{"compound": "amorphous As22Ge16Si9Se32.9S20.1", "method": "r²SCAN+D3", "remark": "a learned potential made the glass", "formation energy [eV atom⁻¹]": -0.205}
{"compound": "non-crystalline 89SiO2-11ZrO2 (mol%)", "method": "r²SCAN+rVV10", "remark": "a learned potential made the glass; the cells have voids; this method failed its lab check; its conductivities tend to be low", "Allen–Feldman thermal conductivity κ_AF at T = 600 K [W/m·K]": 0.983}
{"compound": "non-crystalline Y40O60", "system": "Si substituting for Y (Si_Y)", "method": "HSE06", "remark": "this method failed its lab check; a learned potential made the glass; the carrier often lies away from the defect", "standard deviation of the (+1/0) charge transition level above the VBM across sites [eV]": 0.10, "standard deviation of the (0/-1) charge transition level above the VBM across sites [eV]": 0.48}
{"compound": "non-crystalline 41.8In2O3–42.6HfO2–15.6SnO2 (mol%)", "method": "r²SCAN+rVV10", "remark": "a learned potential made the glass", "dens. [g/cc]": 7.620, "tensile modulus [GPa]": 115.730, "average cation coordination": 5.906, "average bond length [Å]": 2.131, "formation energy [eV atom⁻¹]": -2.409}
{"compound": "amorphous Si72B28 oxide", "method": "r²SCAN+rVV10", "remark": "a learned potential made the glass; the cells have voids", "mean Born charge of B [e]": 2.20, "mean Born charge of O [e]": -1.58, "mean Born charge of Si [e]": 3.23}
{"compound": "non-crystalline As50Ga17Te33", "method": "r²SCAN+rVV10", "remark": "a learned potential made the glass; its conductivities tend to be high", "amorphous limit of thermal conductivity (Cahill–Pohl) at 300 K [W/m·K]": 0.31, "high-temperature amorphous limit of thermal conductivity (Cahill–Pohl) [W/m·K]": 0.32, "longitudinal acoustic (LA) sound velocity v_LA [km/s]": 2.57, "shear-wave velocity V_S [km/s]": 1.42}
{"compound": "non-crystalline Al50N50", "system": "C substituting for N (C_N)", "method": "HSE06", "remark": "this method missed its lab check in oxides; a learned potential made the glass; often inside a band", "standard deviation over sites of the vertical charge transition level above the VBM, charge +1 to +2 [eV]": 0.50}
{"compound": "non-crystalline Zn20Sn20O60", "system": "F in an interstitial position (F_i), site-averaged, E_F at the VBM, chemical potential referenced to molecular F2", "method": "HSE06", "remark": "this method failed its lab check; a learned potential made the glass; the carrier often lies away from the defect", "defect formation energy (q = 0) [eV]": -0.93}
{"compound": "non-crystalline Si0.63Ca0.37O0.621N0.673", "method": "r²SCAN+rVV10", "remark": "a learned potential made the glass", "mass density ρ_m [g/cc]": 2.92}
{"compound": "amorphous Si53Al47 oxide", "method": "r²SCAN with HSE06's shift", "remark": "a learned potential made the glass", "computed Tauc-plot optical bandgap [eV]": 6.270, "refractive index at 633 nm": 1.538}
{"compound": "non-crystalline Na22.22Si22.22O55.56", "system": "Cr substituting for Si (Cr_Si), average over sites", "method": "HSE06", "remark": "this method failed its lab check; a learned potential made the glass; HSE06 spreads holes too much in silica", "charge-state transition level (+/0) referenced to the VBM [eV]": 1.27, "charge-state transition level (+/0) under the CBM [eV]": 3.95, "charge-state transition level (0/-) referenced to the VBM [eV]": 3.39, "charge-state transition level (0/-) under the CBM [eV]": 1.83, "charge-state transition level (-/2-) referenced to the VBM [eV]": 4.99, "charge-state transition level (-/2-) under the CBM [eV]": 0.22}
{"compound": "non-crystalline 71.8HfO2–28.2Nb2O5 (mol%)", "method": "r²SCAN+rVV10", "remark": "a learned potential made the glass", "harmonic specific heat at 500 K [kJ/(kg K)]": 0.403, "harmonic specific heat at 600 K [kJ/(kg K)]": 0.417}